Compound & Space group & Case & Method & Remark & Result \\
\hline
ordered Hf0.75Zr0.25O2 & P-1 & Al on the Zr site (Al_Zr), in the growth that favours it most & r²SCAN with HSE06 band edges & - & defect formation energy with EF halfway between the VBM and CBM 1.05 eV \\
(FexTi1−x)2O3 (x = 0.75) & R-3c & random-alloy phase & r²SCAN+U & - & average Fe–O bond length 2.07 Å; average Ti–O bond length 1.99 Å \\
hexagonal lanthanum sesquioxide & P-3m1 & Si at an interstitial site (Si_i) & HSE06 & further charges may be stable & charge-state transition level (+2/+4) referenced to the VBM 3.28 eV; charge-state transition level (+2/+4) under the CBM 1.99 eV; charge-state transition level (0/+2) referenced to the VBM 4.23 eV; charge-state transition level (0/+2) under the CBM 1.05 eV \\
alpha-dibismuth trimolybdenum dodecaoxide & - & (001) face, O-terminated, with Bi (out of BiO), O (out of BiO), O, MoO2 and O beneath, from the bulk band edges & HSE06 & - & IP 7.6 eV \\
ScSbTe3 & Pnma & Sc-on-Sb antisite defect (Sc_Sb), in the growth that favours it most & r²SCAN+rVV10 with HSE06 band edges & - & defect formation energy of the 0 charge state for EF at the valence band edge 0.68 eV \\
Sc4CSb2 & I4/mmm & (103) surface, ending in Sc over ScC & r²SCAN & - & electron work function 2.8 eV \\
Cs3SbS4·H2O & P21/c & (001) surface, ending in Cs over S, from the bulk band edges & r²SCAN+rVV10 & - & IP 4.6 eV \\
C2H10F10N2Np2 & C2/c & (10-1) face, terminated by F (out of H2F), with F, 2 H (out of H2F) and F beneath, from the bulk band edges & r²SCAN+rVV10 & - & IP 6.3 eV \\